compound & space group & functional & result \\
\hline
triclinic Cu4P3Se4 & P-1, triclinic & r²SCAN & mean on site force constant (Cu) 72 N/m; mean on site force constant (P) 227 N/m; mean on site force constant (Se) 128 N/m \\
monoclinic K2LiVO4 & C2/m, monoclinic & r²SCAN & mean on site force constant (K) 42 N/m; mean on site force constant (Li) 75 N/m; mean on site force constant (V) 834 N/m; mean on site force constant (O) 225 N/m \\
rhombohedral SrNbF6 & R-3m, rhombohedral & r²SCAN & mean on site force constant (Sr) 127 N/m; mean on site force constant (Nb) 549 N/m; mean on site force constant (F) 96 N/m \\
orthorhombic LaScSe3 & Pnma, orthorhombic & r2SCAN+rVV10 & mean on site force constant (La) 85 N/m; mean on site force constant (Sc) 123 N/m; mean on site force constant (Se) 99 N/m \\
monoclinic YBiO4 & P2_1/c, monoclinic & r²SCAN & mean on site force constant (Y) 201 N/m; mean on site force constant (Bi) 441 N/m; mean on site force constant (O) 178 N/m \\
monoclinic BaSnS2 & Pm, monoclinic & r2SCAN+rVV10 & mean on site force constant (Ba) 80 N/m; mean on site force constant (Sn) 108 N/m; mean on site force constant (S) 81 N/m \\
rhombohedral Ba2NdSbO6 & R-3, rhombohedral & r²SCAN & mean on site force constant (Ba) 85 N/m; mean on site force constant (Nd) 256 N/m; mean on site force constant (Sb) 572 N/m; mean on site force constant (O) 169 N/m \\
hexagonal Ba2Mg2CuP3 & P6_3/mmc, hexagonal & r²SCAN & mean on site force constant (Ba) 71 N/m; mean on site force constant (Mg) 94 N/m; mean on site force constant (Cu) 50 N/m; mean on site force constant (P) 102 N/m \\
CsCl-type YbAg & - & r²SCAN & mean on site force constant (Yb) 68 N/m; mean on site force constant (Ag) 38 N/m \\
rhombohedral Ba3Te2O9 & R-3c, rhombohedral & r²SCAN & mean on site force constant (Ba) 82 N/m; mean on site force constant (Te) 749 N/m; mean on site force constant (O) 200 N/m \\
monoclinic BaLaAgO3 & P2_1/m, monoclinic & r²SCAN & mean on site force constant (Ag) 143 N/m; mean on site force constant (Ba) 103 N/m; mean on site force constant (La) 178 N/m; mean on site force constant (O) 117 N/m \\
monoclinic ordered SrSe0.25S0.75 & C2/m, monoclinic & r2SCAN+rVV10 & mean on site force constant (Sr) 85 N/m; mean on site force constant (Se) 86 N/m; mean on site force constant (S) 78 N/m \\
orthorhombic ZrIr & Cmcm, orthorhombic & r²SCAN & mean on site force constant (Zr) 175 N/m; mean on site force constant (Ir) 140 N/m \\
orthorhombic BaMo2O5(SeO3)2 & Cmc2_1, orthorhombic & r²SCAN & mean on site force constant (Ba) 75 N/m; mean on site force constant (Mo) 741 N/m; mean on site force constant (Se) 524 N/m; mean on site force constant (O) 249 N/m \\
Cu6SnO8 & Fm-3m & r²SCAN & mean on site force constant (Cu) 248 N/m; mean on site force constant (Sn) 272 N/m; mean on site force constant (O) 221 N/m \\
skutterudite CeOs4P12 & - & r²SCAN & mean on site force constant (Ce) 75 N/m; mean on site force constant (Os) 363 N/m; mean on site force constant (P) 229 N/m \\
tetragonal CaF2 (calcium fluoride) & P4_2/mnm, tetragonal & r²SCAN & mean on site force constant (Ca) 161 N/m; mean on site force constant (F) 85 N/m \\
rhombohedral RbBe2(BO3)F2 (RBBF) & R-3c, rhombohedral & r²SCAN & mean on site force constant (Rb) 38 N/m; mean on site force constant (Be) 289 N/m; mean on site force constant (B) 685 N/m; mean on site force constant (O) 420 N/m; mean on site force constant (F) 126 N/m \\
orthorhombic CaAl2Se2S2 & Cccm, orthorhombic & r²SCAN & mean on site force constant (Ca) 43 N/m; mean on site force constant (Al) 194 N/m; mean on site force constant (Se) 131 N/m; mean on site force constant (S) 140 N/m \\
Li2ZnW2O8 & P-1 & r²SCAN & mean on site force constant (Li) 54 N/m; mean on site force constant (Zn) 123 N/m; mean on site force constant (W) 808 N/m; mean on site force constant (O) 263 N/m \\
TaPd5Cu2 & I4/mmm & r²SCAN & mean on site force constant (Ta) 136 N/m; mean on site force constant (Pd) 158 N/m; mean on site force constant (Cu) 101 N/m \\
cubic FeIr3 & Pm-3m, cubic & r²SCAN & mean on site force constant (Fe) 131 N/m; mean on site force constant (Ir) 209 N/m \\
ScAlCO & P63mc & r²SCAN & mean on site force constant (Sc) 216 N/m; mean on site force constant (Al) 286 N/m; mean on site force constant (C) 265 N/m; mean on site force constant (O) 204 N/m \\
K2Co(H2P2O7)2·2H2O & P-1 & r2SCAN+U & mean on site force constant (K) 30 N/m; mean on site force constant (Co) 185 N/m; mean on site force constant (H) 217 N/m; mean on site force constant (P) 1044 N/m; mean on site force constant (O) 413 N/m \\